Neutral N_C in trigonal Hf2Nb4CN5 (P3m1) (supercell size: 48 atoms) was studied in DFT-PBEsol, where its near-Fermi-level density of states (DOS, window half-width ≈ 0.4 eV) equals 0.313 states/eV per atom.
Si_In in tetragonal Pd2ZnIn (P4/mmm) (substitution level 1/8) was studied in DFT-r2SCAN, where its near-Fermi-level density of states (DOS, window half-width ≈ 0.4 eV) equals 0.330 states/eV per atom.
Within DD-r2SCANH, Sn substituting for Ga in CoGaB2O6 (R-3) (1 in 4) (remark: doubtful) is found to have a computed width of the largest electronic gap close to EF of 1.047 eV.
monoclinic HgPH3 (P2_1/m) was studied in TASK, where its median optical transition energy E_med equals 6.204 eV.